DFT results

We ran DFT-PBEsol on HfZrN2 [P4/mmm] and found that its transverse speed of sound in a polycrystal is 3.921 km/s and its elastic Debye temperature is 573.4 K.
When CdAlGaSe4 [I-4] is calculated with DFT-PBEsol, the transverse speed of sound in a polycrystal is 2.032 km/s and the elastic Debye temperature is 229.5 K.
We ran PET-OMAD-S (machine-learned potential) on TaNbV4N6 [Amm2] and found that its transverse speed of sound in a polycrystal is 4.681 km/s and its elastic Debye temperature is 742.0 K.
We ran DFT (r2SCAN) on SiGe3C4 [P-43m] and found that its transverse speed of sound in a polycrystal is 5.662 km/s and its elastic Debye temperature is 819.6 K.
We ran PET-MAD-S 1.6 (machine-learned potential) on Hf2Zr2NbC3N2 [Imm2] and found that its transverse speed of sound in a polycrystal is 4.103 km/s and its elastic Debye temperature is 587.9 K.
We ran MACE-MPA-0 (machine-learned potential) on LiCuBi2O6 [R32] and found that its transverse speed of sound in a polycrystal is 2.140 km/s and its elastic Debye temperature is 300.8 K.
When La8O4SeS7 [Pm] is calculated with SevenNet-l3i5 (machine-learned potential), the transverse speed of sound in a polycrystal is 2.187 km/s and the elastic Debye temperature is 254.5 K.
We ran DFT-PBE on FeTeS [Pmn21] and found that its transverse speed of sound in a polycrystal is 3.540 km/s and its elastic Debye temperature is 449.1 K.
When RhCo2Ni2 [Immm] is calculated with MACE-MPA-0 (machine-learned potential), the transverse speed of sound in a polycrystal is 3.283 km/s and the elastic Debye temperature is 478.9 K.
We ran PET-MAD-S 1.6 (machine-learned potential) on Al3InAs4 [P-43m] and found that its transverse speed of sound in a polycrystal is 2.879 km/s and its elastic Debye temperature is 329.7 K.
We ran GFN1-xTB (tight binding) on In5P2As3 [Imm2] and found that its transverse speed of sound in a polycrystal is 1.866 km/s and its elastic Debye temperature is 207.5 K.
When Ti12AlIn3N4 [Im-3m] is calculated with MACE-MPA-0 (machine-learned potential), the transverse speed of sound in a polycrystal is 3.706 km/s and the elastic Debye temperature is 499.9 K.